Crystal & Space group & Case & Method & Remark & Result & measured \\
\hline
orthorhombic Sc2InO(001) surface & Cmcm, no. 63 & - & r²SCAN+rVV10 & - & surface energy per unit area 1.46 J/m² & - \\
rhombohedral GaAlO3 & R-3, no. 148 & Si_Ga defect & the study of a defect (r²SCAN, against HSE06's band edges, with one trapped carrier's self-interaction removed) & - & mid-gap defect formation energy in the most favourable chemical-potential limit 0.46 eV & - \\
monoclinic K3Mo2O8 & C2/c, no. 15 & - & r²SCAN+U & - & mass per unit volume 3.13 g/cm³; formation energy with respect to competing phases 79 meV/atom & - \\
rhombohedral NaW3C2N2(0001) surface & R3m, no. 160 & - & RPBE & - & adsorption energy of atomic oxygen at the GGA-RPBE level 0.71 eV & - \\
monoclinic Li3Mg2Be2Al3S10 & P21, no. 4 & - & DFT (r2SCAN) & - & shear modulus 29 GPa; elastic modulus 74 GPa & - \\
orthorhombic Al2TaVN4 & Pmmn, no. 59 & - & DFT (r2SCAN) & - & high-frequency dielectric constant ε_∞ (r2SCAN) 12.57 & - \\
tetragonal Na2Sc2Hg3 & I4/mmm, no. 139 & - & r²SCAN+rVV10 & - & mass per unit volume 7.26 g/cm³; formation energy with respect to competing phases 33 meV/atom; cohesive energy E_c 2.19 eV atom⁻¹; N(E_F) 0.64 per eV per atom & - \\
triclinic Cu2Mo2O7 & P-1, no. 2 & - & r²SCAN+U & - & atomic volume 12.2 Å3/atom & - \\
Ag6Be3SnMoSiTe12 & Cm & - & r²SCAN+rVV10 & - & atomic volume 28.8 Å3/atom & - \\
dimorphite (As4S3) & Pnma, no. 62 & - & hybrid DFT (HSE06) & - & calculated energy gap 2.74 eV & - \\
cubic Sr3PbAl2Sb2O12 & Pn-3m, no. 224 & - & hybrid DFT (HSE06) & - & calculated E_g^SOC 4.08 eV & - \\
PbIn2O4 & Pnma & - & r²SCAN+rVV10 & - & bulk modulus K 149 GPa & - \\
SrY4O6 & Cmcm & - & DFT (r2SCAN) & - & E_f -3.36 eV atom⁻¹ & - \\
ReIrSi2 & P21 & (011) surface & DFT (r2SCAN) & on the first side of (011), nearest to Ir and Re & dissociative chemisorption energy of CH4 with fragments on neighbouring sites at the r²SCAN level 0.25 eV & - \\
orthorhombic In2O3 & Pnma, no. 62 & - & DFT (r2SCAN) & - & mass per unit volume 7.42 g/cm³; formation energy with respect to competing phases 100 meV/atom; cohesive energy E_c 4.42 eV atom⁻¹ & In2O3 (D5_3, Ia-3): density = 7.179 g/cm³; In2O3 (cubic, Ia-3): cohesive energy = 2152 kJ/mol (atomization energy at 0 K) \\
Cd5Be2O7 & Cc & - & DFT (r2SCAN) & - & net spin moment 0.00 Bohr magnetons per atom & - \\